Calculations on polar orthorhombic (Pca21) HfO<sub>2</sub> with Gd on 6.25% of the cation sites and compensating vacancies on 1.56% of the O sites ((111) film, 0% biaxial strain, one Hf<sub>30</sub>Gd<sub>2</sub>O<sub>63</sub> SQS) with r2SCAN+rVV10 yield an effective coordination number of Gd of 6.4, a mean bond length at Gd sites of 2.291 Å, an effective coordination number of Hf of 6.7, a mean bond length at Hf sites of 2.129 Å, an effective coordination number of O of 3.4 and a mean bond length at O sites of 2.134 Å.